Simulation summary

r2SCAN meta-GGA run on tetragonal Ca3 O6 Sc2 (I4/mmm) finished: mean electron mass = 1.50 m_e
mBEEF run on tetragonal Ag1 Hf4 In3 (I4/mmm), ε_biax = +3% in the (100) plane, all other strains zero finished: theoretical band gap = 0.00 eV
HSE06 hybrid DFT run on hexagonal Pt1 Rh5 (P-62m), fixed Pd5Pt cell finished: theoretical band gap = 0.00 eV
rVV10+SOC run on cubic Laves phase HfW2 finished: lowest optical phonon at the zone centre (negative if imaginary) = 128.8 cm⁻¹
r2SCAN meta-GGA run on trigonal Ga2 In2 P1 Sb3 (P3m1), (0001) in-plane biaxial strain of -1.6% finished: strain normal to the (0001) plane = 0.735 %
HSE06 hybrid DFT run on rhombohedral C1 Ga1 Mo2 (R-3m) finished: density of states within about 0.2 eV of the Fermi level = 0.777 states/eV per atom, mean Fermi velocity = 4.504 10⁵ m/s
mTASK run on monoclinic C4H12CuN2O4 (P21/c), pressurized to 0.5 GPa (remark: doubtful: the run may have ended in a false, metastable or unconverged electronic or spin state) finished: hole mass (harmonic mean over directions) = 5.755 m_e, largest spin moment on one atom = 0.634 μB
r2SCAN meta-GGA run on orthorhombic Cu1 Pd5 (Cmmm), (001) in-plane biaxial strain of +1.5% finished: lattice constant a = 3.924 Å, lattice constant b = 11.81 Å, lattice constant c = 3.769 Å, density = 11.32 g/cm³, mean distance to the nearest neighbour = 2.697 Å, shortest distance from Cu to its first shell of neighbours = 2.701 Å